Calculated properties

ZnAg2Sr(11-20) slab (R3m), 9.1 Å film
functional: rev-vdW-DF2
remark: doubtful: it includes the strain energy of another functional's geometry
specific surface energy: 0.8 J/m²

Sn5Ge2Si5 (Pm), substitutional Bi impurity at the Sn site (Bi_{Sn}) (next to 1 Ge and 3 Sn), 1 in 10
functional: optB88-vdW
remark: doubtful: it includes the strain energy of another functional's geometry
substitution energy E_sub: 0.7 eV

Pb4BaTe5 (Immm)
functional: DFT (LDA)
remark: doubtful: it includes the strain energy of another functional's geometry
formation energy per atom: -0.6 eV per atom

MoW3(100) slab (I4/mmm), 11.1 Å film
functional: DFT-HSE06
remark: doubtful: it includes the strain energy of another functional's geometry
specific surface energy: 3.7 J/m²